Simulation summary

β-arsenic telluride (R3̄m), palladium on the tellurium site (3-fold site), 1 in 21 by rVV10 => substitution energy E_sub 0.18 eV